Simulation summary

copper (Cu) (Fm3̄m), freestanding 3.1-nm-thick (111)-oriented thin film, 15 atomic layers, with 9 O atoms/nm² adsorbed in an ordered layer on the top face, 300 K, current along [10-1] by PBEsol on rescaled r2SCAN geometries (remark: not checked against measurements; functionals differ widely on its moments) → Sharvin conductance per width GSh/W at a Fermi-level offset of -0.2 eV 33.2 G₀/nm, Sharvin conductance per width GSh/W at a Fermi-level offset of -0.1 eV 33.5 G₀/nm, Sharvin conductance per width GSh/W at a Fermi-level offset of +0.1 eV 33.7 G₀/nm, Sharvin conductance per width GSh/W at a Fermi-level offset of +0.2 eV 33.1 G₀/nm
hydroxylated α-Al2O3(0001), with 15.3 bridging OH per nm², band of the antisymmetric Si-C stretch of CH3 bonded to Si (mixed with the Al-O stretch of OH bonded to two Al; rock of CH3 bonded to Si; 2 modes per cell) at the reacting site before the step O-SiMe3* + ZnEt2 → O-ZnEt* + SiMe3Et (earlier: SiMe3(NMe2) binds at O-H and loses NMe2 as HNMe2), 1.4 nm² cell by r2SCAN+rVV10 (remark: such values missed their lab check in r2SCAN+rVV10) → harmonic frequency ω of the band's lowest-frequency mode 660 1/cm, ν̃_harm of the band's highest-wavenumber component 667 1/cm
adsorbed H₂O + adsorbed I → adsorbed HI + adsorbed OH on Al-terminated NiAl(100) by rev-vdW-DF2 (remark: this method missed its lab check; a lower minimum lies just before the saddle; no saddle was found on the path) → forward barrier on the proposed reaction coordinate, measured from the reactants adsorbed apart from each other 0.89 eV
amorphous In-Ga oxide (In:Ga = 1:5), O atom (neighbours Ga at 1.81 Å (which has 4 O), Ga at 2.03 Å (6 O), Ga at 2.05 Å (5 O), Ga at 2.19 Å (5 O); 2.34 Å from the defect) at an O vacancy (charge +2; the missing O was bonded to 3 Ga; nearest metals Ga at 2.1 Å, Ga at 2.5 Å, Ga at 2.8 Å, Ga at 3.1 Å and Ga at 3.2 Å) by HSE06 on r2SCAN geometries (remark: such values missed their lab check; a learned potential made the glass; the sign means little, as η is near 1) → ¹⁷O QCC (C_Q) -2.50 MHz, EFG tensor asymmetry 0.94
Ge dangling bond (backed by three Si) with added F near the interface of SiO2 on relaxed Si0.75Ge0.25(001), 0.6 Å into the Si0.75Ge0.25 from interface 2 by r²SCAN (remark: one site in one model; the site was built around H, so may be tight; a lower structure may be missing; not checked against measurements) → energy of reaction for passivation, with the atomic chemical potential fixed by F₂ molecules and EF at the centre of the Si₀.₇₅Ge₀.₂₅ band gap (negative if energy is released) -3.81 eV, passivation energy using HF, liberating 1/2 H₂, negative when exothermic, with EF at gap centre of Si₀.₇₅Ge₀.₂₅ -0.99 eV
Rh(100) slab carrying adsorbed Rh(cyclo[CH₂CHCHCHCHCH]) by rev-vdW-DF2 (remark: a bond is so stretched that an adsorbate may be little more than its pieces) → net atoms-in-molecules (AIM) charge of the adsorbate -0.21 e, work function change upon adsorption at one adsorbate per 1.16 nm² -0.91 eV, upper end of the adsorbate's harmonic vibrational spectrum 3075 1/cm
α-cristobalite SiO2(101) with 4.9 single silanols per nm², band of the umbrella of CH3 bonded to C (one mode per cell) at the reacting site before the step O-Hf(NEtMe)(OH)2* + H2O → O-Hf(OH)3* + HNEtMe (earlier: Hf(NEtMe)4 binds at O-H and loses NEtMe as HNEtMe, then H2O replaces the grafted group's NEtMe with OH, releasing HNEtMe (twice)), 1.6 nm² cell by r2SCAN+rVV10 (remark: such values missed their lab check in r2SCAN+rVV10) → ν̃_harm 1386 1/cm
Ru(0001), with a quarter layer of O in hcp hollows (2×2), N atom (bonded to 2 C and Si) of intact adsorbed SiH2(NEt2)2, coverage 0.57 per nm² by PBEsol ΔSCF on r2SCAN+rVV10 geometries (remark: its lab check passed, but had no case like this; partly dissociated, with a bond stretched by over 18%; at best metastable, as a reacted form is lower; a bond of the surface opens) → binding energy of the N 1s photoemission line (zero at the Fermi level, calibrated using one measured line) 398.23 eV